DFT results

When the reaction O-H* + LaCp3 → O-La(C5H5)2* + CpH (LaCp3 = tris(cyclopentadienyl)lanthanum) at a full inhibitor layer of (dimethylamino)trimethylsilane (bound by SiMe3(NMe2) + H* → SiC3H9* + C2H7N; 2.8 per nm²) on amorphous SiO2 with 4.1 OH/nm² (1.45 nm² periodic slab model) is calculated with r2SCAN+rVV10 (remark: a spectator ligand has slipped on or left its metal; one patch of a glass that a learned potential made; the slab has a lower form), the transition-state Bader charge of the reacting O atom is -1.50 e, the transition-state Bader charge of the reacting H atom is 0.38 e, the transition-state Bader charge of the reacting La atom is 1.93 e and the transition-state Bader charge of the reacting C atom is -0.22 e.
We ran r2SCAN+rVV10 on the reaction Hf(NMe2)4 → HfC8H24N4(H)* (in which the surface's O-H bond parts, with what it took from the surface in brackets; Hf(NMe2)4 = tetrakis(dimethylamido)hafnium) at a full inhibitor layer of (dimethylamino)dimethyl(3,3,3-trifluoropropyl)silane (bound by SiMe2(C2H4CF3)(NMe2) + H* → SiC5H10F3* + C2H7N; 1.7 per nm²) on amorphous HfO2 with 6.7 OH/nm² (1.19 nm² periodic slab model) (remark: one patch of a glass that a learned potential made) and found that its transition-state Bader charge of the reacting O atom is -1.32 e, its transition-state Bader charge of the reacting H atom is 0.57 e and its transition-state Bader charge of the reacting N atom is -1.18 e.